DFT (r2SCAN) predicts that tetragonal manganese nickel phosphide MnNiP (#129) has an a of 3.577 angstrom, a unit-cell parameter c of 5.854 angstrom, a density ρ of 6.413 g cm⁻³, a mean nearest-neighbour distance of 2.339 angstrom and a min. internuclear distance of 2.306 angstrom. DFT (r2SCAN) predicts that orthorhombic ordered Zr$_{0.25}$Ti$_{0.75}$FeH (#42) (remark: doubtful: a missing or small moment may come from starting with too little spin, or none) has a formation enthalpy of -0.15 eV atom⁻¹. DFT (r2SCAN) gives Se replacing I (Se$_\text{I}$) (2-fold site) in monoclinic Cd$_{3}$ClI$_{2}$Sb (#6) (1 in 8) (remark: doubtful) an energy of substitution of 1.22 eV. DFT (LDA) predicts that SrAgIn2 (Cmcm) has an electronic density of states near the Fermi level (within about 0.4 eV) of 0.398 states/eV per atom. DFT-PBEsol gives the neutral Y self-interstitial (Y$_\text{i}$) in cubic barium yttrium oxide BaY$_{2}$O$_{4}$ (#227) (28-atom cell) (remark: doubtful) a M$_{tot}$ per cell of 0.110 μ_B and a maximum local spin moment of 0.010 μ_B. DFT-PBEsol predicts that tetragonal titanium tantalum germanide TiTa$_{2}$Ge$_{2}$ (#127) has a formation enthalpy of -0.50 eV atom⁻¹. DFT (r2SCAN) predicts that NbMoCr2C2 (P4mm) has a V/N of 11.2 A^3/atom. DFT (r2SCAN) predicts that the tetragonal intermetallic Co$_{2}$Pt$_{3}$Cu (101) surface (#123) (10.4 Å film) has a work function Φ of 4.68 eV.